{"formula": "SnZnCrSe4", "sg": "Imma", "case": "Ga substituting for Sn, 1 in 4", "xc": "PBEsol+DMFT", "largest long-lived d-shell local moment in the paramagnetic state [Bohr magnetons]": 3.501, "maximum instantaneous local moment of a d shell [Bohr magnetons]": 3.689}
{"formula": "Co2Pt3Ni4 intermetallic", "sg": "C2/m, no. 12", "xc": "PBEsol+DMFT", "largest long-lived d-shell local moment in the paramagnetic state [Bohr magnetons]": 1.327, "maximum instantaneous local moment of a d shell [Bohr magnetons]": 1.804, "mass enhancement factor": 2.482}
{"formula": "Co2Ni3Al2 intermetallic", "sg": "C2/m, no. 12", "xc": "PBEsol+DMFT", "largest long-lived d-shell local moment in the paramagnetic state [Bohr magnetons]": 0.653, "maximum instantaneous local moment of a d shell [Bohr magnetons]": 1.531, "mass enhancement factor": 1.928}
{"formula": "vanadium gallium germanide (V4GaGe)", "sg": "P4/mmm, no. 123", "case": "(110)-oriented surface, film 8.9 angstroms in thickness", "xc": "PBEsol+DMFT", "largest long-lived d-shell local moment in the paramagnetic state [Bohr magnetons]": 1.091, "maximum instantaneous local moment of a d shell [Bohr magnetons]": 2.198, "mass enhancement factor": 1.881}